CoTeS2 in R-3m, phosphorus substituting for sulfur, dopant: P, 25% | optB86b-vdW | mean density of states in a window of roughly ±0.4 eV centred on E_F 0.634 states/eV per atom
NbPt6In in P4/mmm | HSE03 | mean density of states in a window of roughly ±0.4 eV centred on E_F 0.240 states/eV per atom
B2 PdCu in Pm-3m, germanium substituting for palladium, 1/16 substitution | HSE06 hybrid DFT (remark: doubtful) | mean density of states in a window of roughly ±0.4 eV centred on E_F 0.225 states/eV per atom
VRu2Si in P4/mmm | r2SCAN meta-GGA (remark: doubtful: the cell isn't fully relaxed) | mean density of states in a window of roughly ±0.4 eV centred on E_F 0.627 states/eV per atom | spin polarization near the Fermi level 83.05 % | highest spin magnetic moment among all atomic sites 1.079 μ_B
Ir2CoNi in I4/mmm, zinc substituting for nickel, 1/8 substitution | HSE06 hybrid DFT | mean density of states in a window of roughly ±0.4 eV centred on E_F 0.429 states/eV per atom | spin polarization near the Fermi level -32.10 % | highest spin magnetic moment among all atomic sites 2.451 μ_B
Sr6CuAg5Zn6 in P-62m | BEEF-vdW | mean density of states in a window of roughly ±0.4 eV centred on E_F 0.632 states/eV per atom
PdAuSn8 in P2/c | GGA-PBEsol | mean density of states in a window of roughly ±0.4 eV centred on E_F 0.390 states/eV per atom
Ag2RhAu in Cmmm | HISS | mean density of states in a window of roughly ±0.4 eV centred on E_F 0.253 states/eV per atom | spin polarization near the Fermi level -22.28 % | highest spin magnetic moment among all atomic sites 1.470 μ_B
LaCoIrGe2 in I-4m2 | HSE06 hybrid DFT | mean density of states in a window of roughly ±0.4 eV centred on E_F 0.282 states/eV per atom
Ca2Pd3Sb2 in C2/m, neutral vacancy on the antimony sublattice, supercell of 28 atoms | r2SCAN meta-GGA | mean density of states in a window of roughly ±0.4 eV centred on E_F 0.374 states/eV per atom
U3FePt2Ga3 in P-6 | GGA-PBEsol (remark: doubtful) | mean density of states in a window of roughly ±0.4 eV centred on E_F 1.572 states/eV per atom | spin polarization near the Fermi level 54.90 % | highest spin magnetic moment among all atomic sites 1.392 μ_B | energy of mixing ΔE_mix (reference states: UPtGa and UFeGa, both in space group P-62m) -22.49 meV per atom
Sc9HfAl2 in P4/mmm, neutral vacancy on the scandium sublattice (site 4 of 4), supercell of 24 atoms | r²SCAN-L | mean density of states in a window of roughly ±0.4 eV centred on E_F 1.316 states/eV per atom
WRu2Al in Fm-3m, neutral ruthenium on the aluminum site, supercell of 32 atoms | r2SCAN meta-GGA | mean density of states in a window of roughly ±0.4 eV centred on E_F 0.778 states/eV per atom
Zr4PdAu in P4/mmm | optB86b-vdW | mean density of states in a window of roughly ±0.4 eV centred on E_F 0.670 states/eV per atom
V4Mo3 in R-3m, manganese substituting for vanadium (site 1 of 2), 1/16 substitution | HSE06 hybrid DFT | mean density of states in a window of roughly ±0.4 eV centred on E_F 0.627 states/eV per atom
Ca2LaYIr2Zn2 in C2 | OFR2 | mean density of states in a window of roughly ±0.4 eV centred on E_F 0.629 states/eV per atom
V3Fe3Al2 in R3m | r2SCAN meta-GGA | mean density of states in a window of roughly ±0.4 eV centred on E_F 0.287 states/eV per atom | spin polarization near the Fermi level -32.12 % | highest spin magnetic moment among all atomic sites 1.857 μ_B
Ba3Pt7B2 in C2/m, C substituting for B, 1 in 6 | vdW-DF2 | mean density of states in a window of roughly ±0.4 eV centred on E_F 0.324 states/eV per atom
RhPt8 in I4/mmm | HISS | mean density of states in a window of roughly ±0.4 eV centred on E_F 1.128 states/eV per atom
RuB in P-6m2, nitrogen substituting for boron, dopant: N, 12.5% | rSCAN | mean density of states in a window of roughly ±0.4 eV centred on E_F 0.312 states/eV per atom
V2Pd5 in C2/c | r2SCAN meta-GGA | mean density of states in a window of roughly ±0.4 eV centred on E_F 0.898 states/eV per atom | spin polarization near the Fermi level 34.17 % | highest spin magnetic moment among all atomic sites 1.693 μ_B
AgAl in P3m1, zinc substituting for aluminum (site 1 of 3), dopant: Zn, 16.7% | mBEEF | mean density of states in a window of roughly ±0.4 eV centred on E_F 0.306 states/eV per atom
Ti5Pd in Cmmm, vanadium substituting for titanium (site 2 of 3), 1/20 substitution | r2SCAN meta-GGA | mean density of states in a window of roughly ±0.4 eV centred on E_F 1.292 states/eV per atom
La2IrPd3Ga4 in P-4m2, neutral palladium on the lanthanum site, supercell of 30 atoms | r²SCAN+SOC | mean density of states in a window of roughly ±0.4 eV centred on E_F 0.537 states/eV per atom